dissociation of cyclo[CH(O)CH$_{2}$CH$_{2}$CHCHCH$_{2}$CH$_{2}$CH]* into COD* and O* on the Rh(111) surface, cod: 1,5-cyclooctadiene / rev-vdW-DF2 / O-C bond length in the transition state (breaking bond): 1.96 angstrom / modulus of the imaginary harmonic frequency of the transition structure on a rigid slab: 414 cm-1 / net QTAIM charge on the adsorbate in the transition state: -0.71 e / zero-point vibrational energy correction to the forward reaction barrier: -0.08 eV
formation of surface-bound C$_{6}$H$_{6}$ and O from adsorbed cyclo[CH(O)CHCHCHCHCH] on Ir(211) / rev-vdW-DF2 / O-C bond length in the transition state (breaking bond): 1.91 angstrom / modulus of the imaginary harmonic frequency of the transition structure on a rigid slab: 420 cm-1 / net QTAIM charge on the adsorbate in the transition state: -0.71 e / zero-point vibrational energy correction to the forward reaction barrier: -0.08 eV